At the HSE06@PBE level, Cs2SiP2 [Ibam] shows a computed energy gap of 2.1 eV.